## pristine Ru(0001), inhibitor layer of pinacolborane (bound by HBpin → BC6H12O2* + ½ H2), 1.57 nm² supercell
rev-vdW-DF2//r2SCAN+rVV10 results
remark: r2SCAN+rVV10 missed its lab check on layers' densities and losses
saturation coverage (until sites run out or further molecules gain over 1.6 eV less than the first): 2.5 molecules per nm²

## AlN(10-10), with one NH2 on each top Al and one H on each top N, after adsorbing 1.1 HF per nm², 0.93 nm² surface cell
r2SCAN+rVV10 results
mean Bader charge (added F bonded to 1 Al): -0.90 e
mean F-Al bond length (added F bonded to 1 Al): 1.693 Å

## thermal ALD of Ni2Si on Ni-terminated δ-Ni2Si(100) (axes b < a < c) from Ni(EtCp)2, then Si2Cl6, then H2, doses: 10 Pa for 2 s then 100 Pa for 10 s then 100 Pa for 10 s, with 5 s purges
a mean-field microkinetic model on r2SCAN+rVV10//rev-vdW-DF2 (worse than guessing on published processes) results
remark: this model missed its lab check; growth from the precursor alone may be false; the model has no sink for the precursor's carbon, so any that stays limits growth
lowest temperature of the ALD window (scanned from 50 to 400 °C): 375 °C

## zinc-blende AlAs (space group F-43m), Niᵢ center
r2SCAN with HSE06 band edges results
remark: a lower state may be missing
highest stable charge: 1 e
lowest stable charge: 0.00 e